Computed values

At the HSE06 on r2SCAN+rVV10 geometries level, a substrate-free Hf0.5Zr0.5O2 film 2 cation layers thick, cut parallel to the (111) plane of the monoclinic P21/c crystal (alternately stacked hafnium and zirconium planes, uncoated) (remark: not checked against measurements; the k-mesh can miss a band edge) shows a bulk-referenced electron affinity (average of the two surfaces) of 2.62 eV.

According to one-shot HSE06 on r2SCAN+rVV10 orbitals and geometries, a vacuum-separated HfO2 (100) slab containing 8 cation planes and constructed from the tetragonal structure (space group P42/nmc) (indexed with a = 3.6 Å, b = 3.6 Å, c = 5.2 Å, coverage of 1 HCl per 37 Å² on each surface) (remark: not checked against measurements; sensitive to the arrangement of H; the k-mesh can miss a band edge) has a bulk-referenced electron affinity (average of the two surfaces) of 2.52 eV.

According to HSE06 on r2SCAN+rVV10 geometries, a freestanding (100)-oriented ZrO2 thin film 6 cation layers thick, cut from the ferroelectric orthorhombic Pca2_1 phase (c as the polar axis, unpassivated) (remark: not checked against measurements; the k-mesh can miss a band edge) has a bulk-referenced electron affinity (average of the two surfaces) of 3.03 eV.